Calculated properties

## a shorted capacitor of wurtzite Ga0.67Sc0.33N (0001) between Zr-ended ZrB2(0001) electrodes, 8 cation planes thick, ordered alloy with zigzag chains of the rarer cation, AlB2-type ZrB2 strained to fit the film, single domain, planes counted from the interface that the polarization points away from
r²SCAN+rVV10 results
remark: not checked against measurements; an interface reacted
mean cation Bader charge in cation plane 7: 1.30 e
mean cation Bader charge in cation plane 8: 0.69 e

## a shorted capacitor of polar (Pca21) Hf0.5Zr0.5O2 (001) between Mo(110) electrodes, 8 cation planes thick, ordered alloy, bcc Mo strained to fit the film, abrupt single-domain model, polarization counted from cubic fluorite, polarized from bottom to top, with one added H atom between cation planes 1 and 2 from the bottom, one per 79 Å², neutral cell, planes counted from the interface that the polarization points away from
r²SCAN+rVV10 results
remark: not checked against measurements
mean cation Bader charge in cation plane 7: 2.66 e
mean cation Bader charge in cation plane 8: 2.26 e

## polar Pca2_1 Hf₀.₅Zr₀.₅O₂(001) slab between the N faces of two TiN(111) electrodes shorted together, 8 cation planes thick, ordered alloy, rock-salt TiN strained to fit the film, abrupt single-domain model, polarization counted from cubic fluorite, with 1/2 O removed for each outermost cation at its top interface, polarized away from the top interface, planes counted from the interface that the polarization points away from
r²SCAN+rVV10 results
remark: not checked against measurements
mean cation Bader charge in cation plane 7: 2.67 e
mean cation Bader charge in cation plane 8: 2.60 e

## zero-bias MIM junction of FE Hf₀.₅Zr₀.₅O₂(001) (Pca2_1) with W(110) on both sides, 8 cation planes thick, ordered alloy, bcc W strained to fit the film, abrupt single-domain model, polarization counted from cubic fluorite, with V in place of all the outermost cations and 1/2 O added for each outermost cation at its top interface, polarized toward the top interface, planes counted from the interface that the polarization points away from
r²SCAN+rVV10 results
remark: not checked against measurements
mean cation Bader charge in cation plane 7: 2.66 e
mean cation Bader charge in cation plane 8: 1.82 e

## wurtzite Al₀.₆₇Sc₀.₃₃N(0001) film sandwiched between two Mo(110) electrodes under short-circuit boundary conditions, 8 cation planes thick, ordered alloy with zigzag chains of the rarer cation, bcc Mo strained to fit the film, abrupt single-domain model, with Al in place of the metal of the electrode's first plane at its top interface, polarized toward the top interface, planes counted from the interface that the polarization points away from
r²SCAN+rVV10 results
remark: not checked against measurements; an electrode reconstructed
mean cation Bader charge in cation plane 7: 2.22 e
mean cation Bader charge in cation plane 8: 2.05 e

## wurtzite AlN(0001) film sandwiched between two Pt(111) electrodes under short-circuit boundary conditions, 8 cation planes thick, fcc Pt strained to fit the film, abrupt single-domain model, with 1/3 N added for each outermost cation at its top interface, polarized away from the top interface, planes counted from the interface that the polarization points away from
r²SCAN+rVV10 results
remark: not checked against measurements; an electrode reconstructed
mean cation Bader charge in cation plane 7: 2.40 e
mean cation Bader charge in cation plane 8: 2.35 e